Simulation summary

Cl4 Cs1 Fe1 K1 (space group P2_1) / r2SCAN+U+rVV10 shifted to the HSE06 gap / long-wavelength limit of the optical refractive index n∞ 1.66 / ε_inf 2.76 / refractive index at 589 nm 1.69 / long-wavelength birefringence 0.014 / double refraction for 589 nm light 0.015 / Abbe no. 39
Au1 K3 Se2 (space group R-3c) / r2SCAN+rVV10 shifted to the HSE06 gap / long-wavelength limit of the optical refractive index n∞ 1.98 / ε_inf 3.91 / refractive index at 589 nm 2.08 / long-wavelength birefringence 0.371 / double refraction for 589 nm light 0.449 / Abbe no. 13
F5 Fr2 Ga1 (space group P4/mmm) / r2SCAN shifted to the HSE06 gap / long-wavelength limit of the optical refractive index n∞ 1.48 / ε_inf 2.20 / refractive index at 589 nm 1.49 / long-wavelength birefringence 0.008 / double refraction for 589 nm light 0.008 / Abbe no. 83
Cs2 Na2 P2 Se6 (space group C2/m) / r2SCAN+rVV10 shifted to the HSE06 gap / long-wavelength limit of the optical refractive index n∞ 2.09 / ε_inf 4.36 / refractive index at 589 nm 2.20 / long-wavelength birefringence 0.172 / double refraction for 589 nm light 0.208 / lowest photon energy with direct absorption coefficient α_dir ≥ 1 μm⁻¹ 3.02 eV
Hf1 O6 Ra1 Sn1 Sr1 (space group F-43m) / r2SCAN shifted to the HSE06 gap / long-wavelength limit of the optical refractive index n∞ 1.97 / ε_inf 3.87 / refractive index at 589 nm 2.00 / Abbe no. 45 / lowest photon energy with direct absorption coefficient α_dir ≥ 1 μm⁻¹ 5.91 eV / calculated offset of the absorption onset above the band gap 0.34 eV
C30H32N2 (space group P-1) / r2SCAN+rVV10 shifted to the HSE06 gap / long-wavelength limit of the optical refractive index n∞ 1.74 / ε_inf 3.01 / refractive index at 589 nm 1.77 / long-wavelength birefringence 0.160 / double refraction for 589 nm light 0.177 / Abbe no. 28
SnWF5 (space group C2/c) / r2SCAN+U shifted to the HSE06 gap / long-wavelength limit of the optical refractive index n∞ 1.79 / ε_inf 3.19 / refractive index at 589 nm 1.84 / long-wavelength birefringence 0.063 / double refraction for 589 nm light 0.078 / Abbe no. 20
C9H8ClCoN3O3 (space group Cc) / r2SCAN+rVV10 shifted to the HSE06 gap / long-wavelength limit of the optical refractive index n∞ 1.73 / ε_inf 3.00 / refractive index at 589 nm 1.77 / long-wavelength birefringence 0.330 / double refraction for 589 nm light 0.373 / Abbe no. 23
Mg30 O32 Sr1 Ti1 (space group P4/mmm) / r2SCAN+U shifted to the HSE06 gap / long-wavelength limit of the optical refractive index n∞ 1.74 / ε_inf 3.03 / refractive index at 589 nm 1.76 / long-wavelength birefringence 0.000 / double refraction for 589 nm light 0.000 / lowest photon energy with direct absorption coefficient α_dir ≥ 1 μm⁻¹ 5.68 eV
La1 O6 Pd1 Sb1 (space group P-31c) / r2SCAN shifted to the HSE06 gap / long-wavelength limit of the optical refractive index n∞ 2.16 / ε_inf 4.65 / refractive index at 589 nm 2.24 / long-wavelength birefringence 0.116 / double refraction for 589 nm light 0.139 / Abbe no. 18
O3 Sn2 (space group R-3) / r2SCAN+rVV10 shifted to the HSE06 gap / long-wavelength limit of the optical refractive index n∞ 2.08 / ε_inf 4.31 / refractive index at 589 nm 2.18 / long-wavelength birefringence 0.086 / double refraction for 589 nm light 0.097 / Abbe no. 13
BiCr3(BO3)4 (space group R32) / r2SCAN+U shifted to the HSE06 gap / long-wavelength limit of the optical refractive index n∞ 2.00 / ε_inf 4.00 / refractive index at 589 nm 2.04 / long-wavelength birefringence 0.082 / double refraction for 589 nm light 0.088 / Abbe no. 32
Ba2 K2 S6 U1 (space group C2/m) / r2SCAN+rVV10 shifted to the HSE06 gap / long-wavelength limit of the optical refractive index n∞ 2.12 / ε_inf 4.47 / refractive index at 589 nm 2.28 / long-wavelength birefringence 0.124 / double refraction for 589 nm light 0.180 / lowest photon energy with direct absorption coefficient α_dir ≥ 1 μm⁻¹ 2.74 eV
Pt1 S1 Sn1 (space group Pca2_1) / r2SCAN shifted to the HSE06 gap / long-wavelength limit of the optical refractive index n∞ 3.99 / ε_inf 15.9 / refractive index at 589 nm 4.76 / long-wavelength birefringence 0.035 / double refraction for 589 nm light 0.079 / lowest photon energy with direct absorption coefficient α_dir ≥ 1 μm⁻¹ 1.47 eV
monoclinic BaBiO3 (space group C2/m) / r2SCAN shifted to the HSE06 gap / long-wavelength limit of the optical refractive index n∞ 2.72 / ε_inf 7.37 / refractive index at 589 nm 1.88 / long-wavelength birefringence 0.096 / double refraction for 589 nm light 0.184 / lowest photon energy with direct absorption coefficient α_dir ≥ 1 μm⁻¹ 1.77 eV; vs measured: electronic permittivity 5.7
ThV4O12 (space group I41/acd) / r2SCAN shifted to the HSE06 gap / long-wavelength limit of the optical refractive index n∞ 2.03 / ε_inf 4.12 / refractive index at 589 nm 2.11 / long-wavelength birefringence 0.021 / double refraction for 589 nm light 0.024 / Abbe no. 19
H1 O5 P1 V1 (space group P-1) / r2SCAN+U shifted to the HSE06 gap / long-wavelength limit of the optical refractive index n∞ 1.97 / ε_inf 3.87 / refractive index at 589 nm 2.05 / long-wavelength birefringence 0.097 / double refraction for 589 nm light 0.116 / Abbe no. 12
Al2 Cl8 Cs1 In1 (space group R-3) / r2SCAN+rVV10 shifted to the HSE06 gap / long-wavelength limit of the optical refractive index n∞ 1.71 / ε_inf 2.93 / refractive index at 589 nm 1.74 / long-wavelength birefringence 0.003 / double refraction for 589 nm light 0.003 / Abbe no. 32
F3 K2 (space group Imma) / r2SCAN shifted to the HSE06 gap / long-wavelength limit of the optical refractive index n∞ 1.41 / ε_inf 2.00 / refractive index at 589 nm 1.44 / long-wavelength birefringence 0.214 / double refraction for 589 nm light 0.254 / Abbe no. 22
Cl6 K1 Mg1 Ru1 (space group P312) / r2SCAN+rVV10 shifted to the HSE06 gap / long-wavelength limit of the optical refractive index n∞ 1.79 / ε_inf 3.20 / refractive index at 589 nm 1.86 / long-wavelength birefringence 0.041 / double refraction for 589 nm light 0.091 / lowest photon energy with direct absorption coefficient α_dir ≥ 1 μm⁻¹ 2.20 eV
Na3Gd(CO3)3 (space group Ama2) / r2SCAN shifted to the HSE06 gap / long-wavelength limit of the optical refractive index n∞ 1.57 / ε_inf 2.47 / refractive index at 589 nm 1.58 / long-wavelength birefringence 0.053 / double refraction for 589 nm light 0.055 / Abbe no. 72
PbBi2Se4 (space group R-3m) / r2SCAN+rVV10 shifted to the HSE06 gap / long-wavelength limit of the optical refractive index n∞ 4.06 / ε_inf 16.5 / refractive index at 589 nm 5.57 / long-wavelength birefringence 0.122 / double refraction for 589 nm light 1.152 / lowest photon energy with direct absorption coefficient α_dir ≥ 1 μm⁻¹ 1.45 eV
Br3 Cd2 Cl4 Rb3 (space group Immm) / r2SCAN+rVV10 shifted to the HSE06 gap / long-wavelength limit of the optical refractive index n∞ 1.75 / ε_inf 3.07 / refractive index at 589 nm 1.79 / long-wavelength birefringence 0.035 / double refraction for 589 nm light 0.043 / Abbe no. 26
C4H6CoO6 (space group P2_1/c) / r2SCAN+U+rVV10 shifted to the HSE06 gap / long-wavelength limit of the optical refractive index n∞ 1.64 / ε_inf 2.69 / refractive index at 589 nm 1.66 / long-wavelength birefringence 0.051 / double refraction for 589 nm light 0.054 / Abbe no. 53